First-principles data

Crystal & Case & Theory & Remark & Result \\
\hline
Sc-O bond cleavage of the Sc silicate cluster model Sc(OH)$_{2}$(H$_{2}$O)-OSi(OH)$_{3}$ by acid hydrolysis with H$_{3}$O⁺ in water & hydrolysis reaction, 3 additional explicit waters, etchant concentration 1 mol/L & PBE0-D3(BJ)/SMD//B3LYP-D4 & this method missed its lab check; the metal has fewer neighbors than in many solids, so may react far more easily than its film; the metal may hold too few waters; ωB97M-V's barriers on metals are below measured ones; forms with a further bridge, which can be much lower, were left out & ΔG‡ at 25 °C (maximum rise in G from the reactants or any prior minimum) 48.1 kJ mol⁻¹; per-bond log10 TST rate (rate in s⁻¹) for 1 M etchant at T = 25 °C 4.4 \\
Si-Si bond cleavage in SiF$_{3}$-SiH$_{2}$SiH$_{3}$ (a cluster model of silicon) by HF$_{2}$⁻ in aqueous solution & 1 M etchant, 3 more waters treated explicitly, associative channel & LC-ωPBE-D3(BJ)/SMD//B3LYP-D4 & this method missed its lab check & ΔG‡ at 25 °C (maximum rise in G from the reactants or any prior minimum) 74.5 kJ mol⁻¹; per-bond log10 TST rate (rate in s⁻¹) for 1 M etchant at T = 25 °C -0.3 \\
the aqueous cleavage of the Al-N bond of Al(OH)2(H2O)-NHAl(OH)2(H2O) (a cluster model of AlN) by HF2⁻ & 3 further explicit waters, etchant at 1 mol/L, a path on which the metal first binds the new group & ωB97M-V/C-PCM//B3LYP-D4 & this method missed its lab check; the metal has fewer neighbors than in many solids, so may react far more easily than its film; the metal may hold too few waters; ωB97M-V's barriers on metals are below measured ones; forms with a further bridge, which can be much lower, were left out & ΔG‡ at 25 °C (maximum rise in G from the reactants or any prior minimum) 33.3 kJ mol⁻¹; per-bond log10 TST rate (rate in s⁻¹) for 1 M etchant at T = 25 °C 7.0 \\
Si-O bond breaking by HF$_{2}$⁻(aq) in SiO$_{2}$ modeled as a SiF$_{3}$-OSi(OH)F$_{2}$ cluster & 1 M etchant, 3 more waters treated explicitly, associative channel & r2SCAN-D4/SMD//B3LYP-D4 & this method missed its lab check & free energy of activation ΔG$_{act}$ (25 °C, max. rise from reactants or any prior minimum, even off-path) 25.9 kJ mol⁻¹; per-bond log10 TST rate (rate in s⁻¹) for 1 M etchant at T = 25 °C 8.3 \\
the aqueous cleavage of the Si-Sb bond of SiH2(OH)-SbH2 (a cluster model of antimony-doped silicon) by acid hydrolysis with H3O⁺ & 3 further explicit waters, etchant at 1 mol/L, associative path & PBE0-D3(BJ)/SMD//B3LYP-D4 & this method missed its lab check; probably too high, as the hydronium must stay beside the bond & ΔG‡ at 25 °C (maximum rise in G from the reactants or any prior minimum) 104.9 kJ mol⁻¹; per-bond log10 TST rate (rate in s⁻¹) for 1 M etchant at T = 25 °C -5.6 \\
aqueous H$_{2}$O$_{2}$/HCl oxidation of the edge SiF$_{2}$-Si bond on an H-terminated Si10 cage representing Si(100) & 3 additional explicit water molecules, 1 M preassociated etchant, stepwise oxidation & LC-ωPBE-D3(BJ)/SMD//B3LYP-D4 & this method missed its lab check & ΔG‡ at 25 °C (maximum rise in G from the reactants or any prior minimum) 85.9 kJ mol⁻¹; log10 of the pseudo-first-order Eyring rate constant per bond in s⁻¹ at 25 °C and 1 mol/L preassociated etchant -2.3 \\
Cd–Te bond cleavage in Cd(OH)(H$_{2}$O)$_{2}$-TeH (a cluster model of CdTe) by HBr in aqueous solution & 3 additional explicit water molecules, 1 M preassociated etchant, incoming ligand binds to the metal first & ωB97M-V/C-PCM//B3LYP-D4 & this method missed its lab check; the metal has fewer neighbors than in many solids, so may react far more easily than its film; the metal may hold too few waters; ωB97M-V's barriers on metals are below measured ones & ΔG‡ at 25 °C (maximum rise in G from the reactants or any prior minimum) 50.3 kJ mol⁻¹; log10 of the pseudo-first-order Eyring rate constant per bond in s⁻¹ at 25 °C and 1 mol/L preassociated etchant 4.0 \\
aqueous cleavage of the Sn-O bond of Sn(CH3)2(OH)-OSn(OH)2CH3 (a cluster model of a tin-oxo resist) by water & +3 explicit H2O, pure H2O, hydrolysis & ωB97M-V/SMD//B3LYP-D4 & this method missed its lab check; rough, as its top isn't a saddle; the metal has fewer neighbors than in many solids, so may react far more easily than its film; the metal may hold too few waters; ωB97M-V's barriers on metals are below measured ones; forms with a further bridge, which can be much lower, were left out & ΔG‡ at 25 °C (maximum rise in G from the reactants or any prior minimum) 26.3 kJ mol⁻¹; decadic logarithm of the Eyring–Polanyi rate per bond in s⁻¹ at 25 °C in neat water 8.2 \\
Si(NH$_{2}$)$_{3}$-NH$_{2}$ + H2O reaction in aqueous solution (Si–N cleavage, silicon nitride cluster model) & 1 further explicit water, in pure water, associative path & r2SCAN-D4/SMD//B3LYP-D4 & this method missed its lab check; ωB97M-V's Si-N barriers are far below those from measured etch rates & ΔG‡ at 25 °C (maximum rise in G from the reactants or any prior minimum) 75.8 kJ mol⁻¹; decadic logarithm of the Eyring–Polanyi rate per bond in s⁻¹ at 25 °C in neat water -0.5 \\
aqueous Si-N bond cleavage of Si(NH$_{2}$)$_{2}$-NH in the Si(NH$_{2}$)$_{2}$NH(SiH$_{2}$NH)$_{3}$ ring (silicon nitride cluster model) by HF with H$_{3}$O⁺ & associative reaction path, 1 M etchant as a preformed complex, 3 added explicit waters & ωB97M-V/SMD//B3LYP-D4 & this method missed its lab check; another path, with a much lower barrier, may be taken instead; ωB97M-V's Si-N barriers are far below those from measured etch rates & ΔG‡ at 25 °C (maximum rise in G from the reactants or any prior minimum) 43.2 kJ mol⁻¹; log10 of the pseudo-first-order Eyring rate constant per bond in s⁻¹ at 25 °C and 1 mol/L preassociated etchant 5.2 \\
aqueous cleavage of the Ge-O bond of GeH2(GeH3)-OH (a cluster model of germanium) by acid hydrolysis with H3O⁺ & 1 M etchant, 3 more waters treated explicitly, associative channel & r2SCAN-D4/SMD//B3LYP-D4 & this method missed its lab check; rough, as its top isn't a saddle & ΔG‡ at 25 °C (maximum rise in G from the reactants or any prior minimum) 30.8 kJ mol⁻¹; per-bond log10 TST rate (rate in s⁻¹) for 1 M etchant at T = 25 °C 7.4 \\
the aqueous cleavage of the B-O bond of BF2-OSi(OH)3 (a cluster model of borosilicate glass) by H2PO4⁻ & 3 further explicit waters, etchant at 1 mol/L, associative path & r2SCAN-D4/SMD//B3LYP-D4 & this method missed its lab check; rough, as its top isn't a saddle & ΔG‡ at 25 °C (maximum rise in G from the reactants or any prior minimum) 69.3 kJ mol⁻¹; per-bond log10 TST rate (rate in s⁻¹) for 1 M etchant at T = 25 °C 0.6 \\